Computed values

We ran r2SCAN on dilute-limit Ti incorporation in epsilon-Cu3Sn in Pmmn (remark: it replaces Cu) and found that its solution energy E_sol at solute saturation is 0.72 eV and its volume change ΔV is 6.1 Å³ per solute atom.
We ran r2SCAN on dilute-limit Ir incorporation in 4H-BaRuO3 (remark: it replaces Ru) and found that its solution energy E_sol at solute saturation is 0.18 eV, its volume change ΔV is 1.9 Å³ per solute atom and its magnetic moment of the solute atom is 0.2 μ_B.
We ran r2SCAN on a dilute Cu solute in TiRu3O8 in Immm (remark: it replaces Ti) and found that its solution energy E_sol at solute saturation is 0.38 eV, its volume change ΔV is -0.6 Å³ per solute atom and its magnetic moment of the solute atom is 0.7 μ_B.
When dilute-limit Ir incorporation in B31 NiSi is calculated with r2SCAN (remark: it replaces Ni), the solution energy E_sol at solute saturation is 0.09 eV and the volume change ΔV is 5.5 Å³ per solute atom.
We ran r2SCAN+rVV10 on dilute-limit Mo incorporation in rhombohedral In3Te4 in R-3m (remark: it replaces In) and found that its solution energy E_sol at solute saturation is 0.88 eV, its volume change ΔV is -7.1 Å³ per solute atom and its magnetic moment of the solute atom is 2.1 μ_B.
We ran r2SCAN+rVV10 on dilute-limit Si incorporation in Y2C electride (remark: it replaces C) and found that its solution energy E_sol at solute saturation is 1.72 eV and its volume change ΔV is 17.3 Å³ per solute atom.
When a dilute Cu solute in silver subfluoride (Ag2F) in P-3m1 is calculated with r2SCAN (remark: it replaces Ag), the solution energy E_sol at solute saturation is 0.79 eV and the volume change ΔV is -4.9 Å³ per solute atom.
When dilute-limit Se incorporation in hexagonal TiS in P-6m2 is calculated with r2SCAN (remark: it replaces S), the solution energy E_sol at solute saturation is 0.17 eV and the volume change ΔV is 4.6 Å³ per solute atom.